Pt8Ga [I4/mmm] by HISS → density of states within about 0.2 eV of the Fermi energy 0.705 states/eV per atom
tetragonal Pt-Cu compound Pt4Cu [I4/m] by v2-sregTM → density of states within about 0.2 eV of the Fermi energy 1.226 states/eV per atom
monoclinic Sc-Fe-Bi compound Sc4FeBi [C2/c], (001)-oriented surface, 10.3-Å-thick slab by DFT (r2SCAN) → density of states within about 0.2 eV of the Fermi energy 0.886 states/eV per atom
tetragonal Hf4CN [I4_1md], (110)-oriented surface, 10.7-Å-thick slab by DFT (r2SCAN) → density of states within about 0.2 eV of the Fermi energy 0.603 states/eV per atom